Calculated properties

With rev-vdW-DF2//r2SCAN+rVV10, we obtain for SiH3(NMe2) adsorbed on hydroxylated monoclinic ZrO2(001), with 7.5 bridging OH per nm² (coverage 0.93 per nm², reacted: SiC2H10N (with H from the surface, on O and Zr)) (remark: not checked against measurements; other products may be lower) a reactive adsorption energy E_ads vs. gas-phase adsorbate (more negative = stronger binding) of -1.07 eV. Calculations on a surface Ni atom (bonded to H and 4 Si, and to Si of the adsorbate; 0.1 Å above the adsorbate-free surface's top heavy atom) beside intact adsorbed SiH2(NHtBu)2 on bare (010) surface of NiSi (space group Pnma, b < a and b < c) (adsorbed at a surface density of 0.44 × 10¹⁴ per cm²) with PBEsol ΔSCF on r2SCAN+rVV10 geometries (remark: its lab check passed, but had no case like this; the thin slab distorts; the surface is metastable, as it has a lower form; its calibration, in a metal, may not carry over) yield an E_B(Ni 2p3/2) (E_F = 0, calibrated to one experimental line) of 853.45 eV.